Computed values

Q: What does r2SCAN ΔSCF give for an In atom (with a share of the trapped electrons; neighbours O at 2.09, 2.17, 2.18, 2.21 and 2.42 Å; nearest metal Ga at 2.80 Å; 2.01 Å from the defect) at an O vacancy (charge 0; the missing O was bonded to 2 In, 1 Ga and 1 Zn; nearest metals Ga at 1.7 Å, In at 2.0 Å, In at 2.2 Å, Zn at 2.2 Å and Zn at 3.1 Å) in amorphous oxide with a metal composition of In:Ga:Zn = 2:1:1 (remark: not checked against measurements; a learned potential made the glass; it may ionize in a larger cell)?
A: The core-level In 3d binding-energy shift (relative to its element's mean in the defect-free film) is -0.60 eV.

Task: estimate the LAK ΔSCF on r2SCAN geometries result for an In atom (with a share of the trapped electrons; neighbours O at 2.13, 2.25, 2.26 and 2.40 Å; nearest metal In at 2.89 Å; 1.94 Å from the defect) at an O vacancy holding one H (charge -1; as H on metal; the missing O was bonded to 3 In; nearest metals In at 1.9 Å, In at 2.0 Å, In at 2.4 Å, In at 2.7 Å and Zn at 4.0 Å) in a-InZnO (In:Zn = 5:1) (remark: not checked against measurements; a learned potential made the glass; the structure isn't a minimum in HSE06; it may ionize in a larger cell; metals trap two of the electrons, and in HSE06 such forms are almost never as stable as charge +1; without the cell's charged background, about 0.2 eV higher per unit of positive charge).
Answer: core-level In 3d binding-energy shift (relative to its element's mean in the defect-free film) -0.41 eV

Task: estimate the LAK ΔSCF on r2SCAN geometries result for an In atom (neighbours O at 2.09, 2.17, 2.17, 2.23 and 2.53 Å; H at 1.86 Å; nearest metal Zn at 3.01 Å; 1.86 Å from the defect) at an O vacancy holding one H (charge +1; as H on metal; the missing O was bonded to 2 In and 1 Zn; nearest metals In at 2.1 Å, In at 2.1 Å, Zn at 2.3 Å, Ga at 2.9 Å and Zn at 3.1 Å) in InGaZnO4 with an amorphous structure (remark: not checked against measurements; a learned potential made the glass; the structure isn't a minimum in HSE06; without the cell's charged background, about 0.2 eV higher per unit of positive charge).
Answer: core-level In 3d binding-energy shift (relative to its element's mean in the defect-free film) 0.26 eV

Task: estimate the r2SCAN ΔSCF result for an In atom (with a share of the trapped electrons; neighbours O at 2.11, 2.17, 2.28, 2.28 and 2.46 Å; nearest metal Ga at 2.81 Å; 2.15 Å from the defect) at an O vacancy (charge 0; the missing O was bonded to 1 In and 3 Ga; nearest metals Ga at 1.3 Å, In at 2.2 Å, Ga at 2.4 Å, Ga at 3.0 Å and In at 3.5 Å) in amorphous In-Ga oxide (In:Ga = 1:5) (remark: not checked against measurements; a learned potential made the glass).
Answer: core-level In 3d binding-energy shift (relative to its element's mean in the defect-free film) -0.46 eV